DFT results

* PuS (Fm-3m): GGA-PBEsol bulk modulus B 89 GPa; vs experiment: bulk modulus = 119 GPa
* half-Heusler LiMgBi: r²SCAN bulk modulus B 35 GPa
* Mg3Ga (R-3m): GGA-PBEsol bulk modulus B 44 GPa
* W2IrRh3Al2 (I4mm): HSE bulk modulus B 283 GPa
* LaHCl2 (R3m): PET-OMAD-S+D3(BJ) (machine-learned potential) bulk modulus B 41 GPa
* Ta4Nb3VW4Mo4 (Amm2): PET-MAD-S 1.6 (machine-learned potential) bulk modulus B 172 GPa
* Y2Ni2AlGa3 (Cm): HSE bulk modulus B 98 GPa
* ZrW2 (P63/mmc): r²SCAN bulk modulus B 221 GPa